First-principles data

With HSE06 + one-dimensional multiphonon theory, we obtain for Se substituting for O in β-Ga₂O₃ (space group No. 12) (O site with 4 Ga ligands, mean bond length 2.01 Å, net spin moment 0 μB when the charge is +4 and 1 μB when it is +3, metastable geometry at charge +3) (remark: it has rearranged away from the named sites; one charge is never the lowest (negative U); an unsure charge correction; from an extrapolated curve; other routes probably dominate; such values missed their lab check badly, and real capture can be far faster) a direct multiphonon capture cross-section at 300 K (electron capture at charge +4) of 1.8e-16 cm², a direct multiphonon capture cross-section at 150 K (electron capture at charge +4) of 4e-16 cm², a direct multiphonon capture cross-section at 450 K (electron capture at charge +4) of 1e-16 cm², a direct multiphonon capture coefficient at 300 K (electron capture at charge +4) of 3.9e-09 cm³/s and an activation energy of the capture cross-section near 300 K (electron capture at charge +4) of -0.03 eV.
With HSE06 + one-dimensional multiphonon theory, we obtain for Si on Hf's site in HfZrO4 (space group Pc) (net spin 0 μB at charge 0 and 1 μB at charge -1, in a metastable form at charge -1) (remark: it has rearranged away from the named sites; from an extrapolated curve; such values missed their lab check badly, and real capture can be far faster) a direct multiphonon capture cross-section at 300 K (electron capture at charge 0) of 7.5e-16 cm², a direct multiphonon capture cross-section at 150 K (electron capture at charge 0) of 3.7e-16 cm², a direct multiphonon capture cross-section at 450 K (electron capture at charge 0) of 1.2e-15 cm², a direct multiphonon capture coefficient at 300 K (electron capture at charge 0) of 6.5e-09 cm³/s and an activation energy of the capture cross-section near 300 K (electron capture at charge 0) of 0.03 eV.
With HISS + one-dimensional multiphonon theory with HSE06 coupling, we obtain for a Si-on-C antisite paired with Mg substituting for Si in 4H-SiC (quasi-cubic (k) C and Si sites, total magnetic moment 1 μ_B for q = +1 and 0 μ_B for q = 0, metastable configuration for q = +1) (remark: one charge is never the lowest (negative U); from an extrapolated curve; depends on where the coupling is taken; such values missed their lab check badly, and real capture can be far faster) a direct multiphonon capture cross-section at 300 K (hole capture at charge 0) of 9e-15 cm².
Calculations on Sc substituting for Ga paired with P substituting for N in α-GaN (total magnetization (μB): 1 for q = +1, 0 for q = 0) with r2SCAN + one-dimensional multiphonon theory with HSE06 coupling (remark: the pair isn't bound at some charges; one charge would lose its carrier to a band; such values missed their lab check badly, and real capture can be far faster) yield a direct multiphonon capture cross-section at 300 K (hole capture at charge 0) of 2.4e-18 cm².
Calculations on a S-on-Zn antisite in zinc blende ZnS (total magnetization (μB): 1 for q = +1, 0 for q = 0) with HISS + one-dimensional multiphonon theory with HSE06 coupling (remark: the carrier changes its orbital on the way; from an extrapolated curve; such values missed their lab check badly, and real capture can be far faster) yield a direct multiphonon capture cross-section at 300 K (hole capture at charge 0) of 5.1e-15 cm².
With HSE06 + one-dimensional multiphonon theory, we obtain for Sn substituting for Al in rhombohedral AlLaO₃ (total magnetization (μB): 1 for q = 0, 0 for q = -1) (remark: one charge is never the lowest (negative U); from an extrapolated curve; such values missed their lab check badly, and real capture can be far faster) a direct multiphonon capture cross-section at 300 K (electron capture at charge 0) of 2e-15 cm², a direct multiphonon capture cross-section at 150 K (electron capture at charge 0) of 1.2e-15 cm², a direct multiphonon capture cross-section at 450 K (electron capture at charge 0) of 2.6e-15 cm², a direct multiphonon capture coefficient at 300 K (electron capture at charge 0) of 3.1e-08 cm³/s and an activation energy of the capture cross-section near 300 K (electron capture at charge 0) of 0.02 eV.
Calculations on Cr substituting for Sn in rutile SnO₂ (space group No. 136) (total magnetization (μB): 2 for q = +2, 1 for q = +1) with HISS + one-dimensional multiphonon theory with HSE06 coupling (remark: the spin is unsure; such values missed their lab check badly, and real capture can be far faster) yield a direct multiphonon capture cross-section at 300 K (hole capture at charge +1) of 1.2e-17 cm².
With HSE06 + one-dimensional multiphonon theory, we obtain for an interstitial H atom paired with Ti substituting for Al in wurtzite AlN (net spin moment: 0 μB for charge +2, 1 μB for charge +1, metastable defect configuration for charge +2) (remark: one charge is never the lowest (negative U); the pair isn't bound at some charges; such values missed their lab check badly, and real capture can be far faster) a direct multiphonon capture cross-section at 300 K (hole capture at charge +1) of 4.1e-24 cm², a direct multiphonon capture cross-section at 450 K (hole capture at charge +1) of 3.7e-23 cm², a direct multiphonon capture coefficient at 300 K (hole capture at charge +1) of 3.8e-17 cm³/s and an activation energy of the capture cross-section near 300 K (hole capture at charge +1) of 0.13 eV.
Calculations on a missing Ga atom paired with Sn substituting for Ga in ZnGaInO₄ (space group No. 10) (ordered cations, spin moment of 1 μB in the -1 charge state and 0 μB in the -2 charge state) with HISS + one-dimensional multiphonon theory with HSE06 coupling (remark: one charge is never the lowest (negative U); such values missed their lab check badly, and real capture can be far faster) yield a direct multiphonon capture cross-section at 300 K (electron capture at charge -1) of 3.1e-19 cm².
With DD-r2SCAN + one-dimensional multiphonon theory with HSE06 coupling, we obtain for P on Si's site in Si2N2O (space group Cmc21) (net spin 1 μB at charge -2 and 0 μB at charge -3, in a metastable form at charge -2) (remark: it has rearranged away from the named sites; one charge is never the lowest (negative U); other routes probably dominate; the repulsion is overstated; such values missed their lab check badly, and real capture can be far faster) a direct multiphonon capture cross-section at 300 K (electron capture at charge -2) of 3.1e-23 cm².
Calculations on a missing N atom paired with Ti substituting for Si in β-Si₃N₄ (N site with 3 Si ligands, mean bond length 1.73 Å, net spin moment 0 μB when the charge is +3 and 1 μB when it is +2, metastable geometry at charge +3) with DD-r2SCAN + one-dimensional multiphonon theory with HSE06 coupling (remark: one charge is never the lowest (negative U); the repulsion is overstated; depends on where the coupling is taken; such values missed their lab check badly, and real capture can be far faster) yield a direct multiphonon capture cross-section at 300 K (hole capture at charge +2) of 5.4e-24 cm².
Calculations on a missing O atom in ZrSiO₄ (space group No. 141) (total magnetization (μB): 0 for q = 0, 1 for q = -1) with HSE06 + one-dimensional multiphonon theory (remark: from an extrapolated curve; such values missed their lab check badly, and real capture can be far faster) yield a direct multiphonon capture cross-section at 300 K (electron capture at charge 0) of 3.1e-15 cm², a direct multiphonon capture cross-section at 150 K (electron capture at charge 0) of 4.8e-15 cm², a direct multiphonon capture cross-section at 450 K (electron capture at charge 0) of 2.4e-15 cm², a direct multiphonon capture coefficient at 300 K (electron capture at charge 0) of 1.8e-08 cm³/s and an activation energy of the capture cross-section near 300 K (electron capture at charge 0) of -0.02 eV.
Calculations on a substitutional B dopant paired with a substitutional Au dopant in diamond cubic Si (space group No. 227) (total magnetization (μB): 2 for q = 0, 3 for q = -1) with r2SCAN + one-dimensional multiphonon theory with HSE06 coupling (remark: the spin is unsure; the pair isn't bound at some charges; other routes probably dominate; such values missed their lab check badly, and real capture can be far faster) yield a direct multiphonon capture cross-section at 300 K (electron capture at charge 0) of 8.3e-21 cm².
With HISS + one-dimensional multiphonon theory with HSE06 coupling, we obtain for Ge substituting for Si paired with C substituting for Si in alpha-quartz SiO₂ (total magnetization (μB): 1 for q = -1, 0 for q = -2) (remark: one charge is never the lowest (negative U); the same atoms are lower as another defect; the repulsion is overstated; such values missed their lab check badly, and real capture can be far faster) a direct multiphonon capture cross-section at 300 K (electron capture at charge -1) of 1.1e-18 cm².
With HSE06 + one-dimensional multiphonon theory, we obtain for Pt substituting for Ga in zinc blende GaP (total magnetization (μB): 0 for q = -1, 1 for q = -2) (remark: the spin is unsure; a lower electronic state was found; the carrier changes its orbital on the way; other routes probably dominate; such values missed their lab check badly, and real capture can be far faster) a direct multiphonon capture cross-section at 300 K (electron capture at charge -1) of 1.7e-23 cm², a direct multiphonon capture cross-section at 450 K (electron capture at charge -1) of 5.9e-22 cm², a direct multiphonon capture coefficient at 300 K (electron capture at charge -1) of 3.2e-16 cm³/s and an activation energy of the capture cross-section near 300 K (electron capture at charge -1) of 0.23 eV.
Calculations on Zr substituting for Hf paired with Zr substituting for Hf in monoclinic HfO₂ (total magnetization (μB): 0 for q = 0, 1 for q = -1) with HSE06 + one-dimensional multiphonon theory (remark: from an extrapolated curve; such values missed their lab check badly, and real capture can be far faster) yield a direct multiphonon capture cross-section at 300 K (electron capture at charge 0) of 3.6e-15 cm², a direct multiphonon capture cross-section at 150 K (electron capture at charge 0) of 1.8e-15 cm², a direct multiphonon capture cross-section at 450 K (electron capture at charge 0) of 5.5e-15 cm², a direct multiphonon capture coefficient at 300 K (electron capture at charge 0) of 3.3e-08 cm³/s and an activation energy of the capture cross-section near 300 K (electron capture at charge 0) of 0.03 eV.
With DD-r2SCAN + one-dimensional multiphonon theory with HSE06 coupling, we obtain for Ir on Si's site in zinc-blende SiGe (space group F-43m) (an ordered alloy, net spin 0 μB at charge +1 and 1 μB at charge 0) (remark: from an extrapolated curve; other routes probably dominate; such values missed their lab check badly, and real capture can be far faster) a direct multiphonon capture cross-section at 300 K (electron capture at charge +1) of 8.7e-22 cm².
With DD-r2SCAN + one-dimensional multiphonon theory with HSE06 coupling, we obtain for a vacancy of Ti in anatase TiO2 (space group I41/amd) (net spin 1 μB at charge -3 and 0 μB at charge -4) (remark: one charge is never the lowest (negative U); the host also self-traps holes; from an extrapolated curve; near or past the s-wave limit, so it only shows fast capture; such values missed their lab check badly, and real capture can be far faster) a direct multiphonon capture cross-section at 300 K (hole capture at charge -4) of 2.1e-13 cm².
Calculations on Hf substituting for Y in cubic Y₂O₃ (space group No. 206) (Y site with 6 O ligands, mean bond length 2.28 Å, net spin moment 1 μB when the charge is 0 and 0 μB when it is -1, metastable geometry at charge -1) with HISS + one-dimensional multiphonon theory with HSE06 coupling (remark: a lower electronic state was found; such values missed their lab check badly, and real capture can be far faster) yield a direct multiphonon capture cross-section at 300 K (electron capture at charge 0) of 9e-17 cm².
Calculations on Zn substituting for Zr in monoclinic ZrO₂ (total magnetization (μB): 1 for q = -1, 0 for q = -2) with HISS + one-dimensional multiphonon theory with HSE06 coupling (remark: one charge is never the lowest (negative U); the host also self-traps holes; from an extrapolated curve; other routes probably dominate; such values missed their lab check badly, and real capture can be far faster) yield a direct multiphonon capture cross-section at 300 K (hole capture at charge -2) of 1.1e-14 cm².
Calculations on In on Al's site in α-Al2O3 (space group R-3c) (net spin 1 μB at charge -1 and 0 μB at charge -2) with HSE06 + one-dimensional multiphonon theory (remark: one charge is never the lowest (negative U); such values missed their lab check badly, and real capture can be far faster) yield a direct multiphonon capture cross-section at 300 K (electron capture at charge -1) of 2.3e-16 cm², a direct multiphonon capture cross-section at 150 K (electron capture at charge -1) of 4.6e-17 cm², a direct multiphonon capture cross-section at 450 K (electron capture at charge -1) of 5.3e-16 cm², a direct multiphonon capture coefficient at 300 K (electron capture at charge -1) of 4.4e-09 cm³/s and an activation energy of the capture cross-section near 300 K (electron capture at charge -1) of 0.06 eV.
Calculations on N on O's site in bixbyite In2O3 (space group Ia-3) (net spin 1 μB at charge 0 and 0 μB at charge -1) with DD-r2SCAN + one-dimensional multiphonon theory with HSE06 coupling (remark: the host also self-traps holes; other routes probably dominate; such values missed their lab check badly, and real capture can be far faster) yield a direct multiphonon capture cross-section at 300 K (hole capture at charge -1) of 1.6e-21 cm².
With r2SCAN + one-dimensional multiphonon theory with HSE06 coupling, we obtain for vanadium substituting for Zn in wurtzite ZnO (total magnetization (μB): 1 for q = +2, 2 for q = +1) (remark: other routes probably dominate; such values missed their lab check badly, and real capture can be far faster) a direct multiphonon capture cross-section at 300 K (hole capture at charge +1) of 1.1e-20 cm².
With DD-r2SCAN + one-dimensional multiphonon theory with HSE06 coupling, we obtain for a substitutional Sn dopant paired with a substitutional N dopant in diamond-cubic Ge (total magnetization (μB): 0 for q = +1, 1 for q = 0) (remark: depends on the cell's size; other routes probably dominate; such values missed their lab check badly, and real capture can be far faster) a direct multiphonon capture cross-section at 300 K (hole capture at charge 0) of 1.1e-23 cm².